{"compound": "Al6MoO12", "space_group": "R-3", "system": "under +3.38% shear between [11-20] and [1-100]", "method": "DFT-PBEsol", "E(ε) − E(0) [meV atom⁻¹]": 4.011, "τ_shear [GPa]": 4.211}
{"compound": "ZrSi2O6", "space_group": "C2", "system": "uniaxial strain ∥ [100]: +2%", "method": "PET-OMAD-S (machine-learned potential)", "E(ε) − E(0) [meV atom⁻¹]": 1.232, "uniaxial stress σ (positive in tension) [GPa]": 1.433}
{"compound": "K2NiF4-type barium orthostannate", "system": "(001)-plane biaxial strain: +3%, cell clamped out of plane", "method": "PET-OMat-S (machine-learned potential)", "E(ε) − E(0) [meV atom⁻¹]": 19.05, "mean in-plane stress (negative in compression) [GPa]": 5.448}
{"compound": "4H-germanium carbide", "system": "-1% isotropic strain within the (0001) plane", "method": "MACE-MPA-0 (machine-learned potential)", "E(ε) − E(0) [meV atom⁻¹]": 3.342, "mean in-plane stress (negative in compression) [GPa]": -4.330}
{"compound": "MnP-type VAs", "space_group": "Pnma", "system": "+2% biaxial strain in the (010) plane", "method": "MACE-MPA-0 (machine-learned potential)", "E(ε) − E(0) [meV atom⁻¹]": 9.577, "mean in-plane stress (negative in compression) [GPa]": 4.845}
{"compound": "β-gallium(II) sulfide", "space_group": "P6_3/mmc", "system": "uniaxial strain ∥ [1-100]: -1.5%", "method": "PBE+D3(BJ)", "E(ε) − E(0) [meV atom⁻¹]": 1.708, "uniaxial stress σ (positive in tension) [GPa]": -1.550}
{"compound": "La4BiSb3", "space_group": "Pm-3m", "system": "uniaxial strain ∥ [001]: -2.25%", "method": "DFT-PBE", "E(ε) − E(0) [meV atom⁻¹]": 6.821, "uniaxial stress σ (positive in tension) [GPa]": -2.853}
{"compound": "Sc3InN4", "space_group": "Cmmm", "system": "(001)-plane biaxial strain: +2.4%, cell clamped out of plane", "method": "PET-OMat-S (machine-learned potential)", "E(ε) − E(0) [meV atom⁻¹]": 18.24, "mean in-plane stress (negative in compression) [GPa]": 9.824}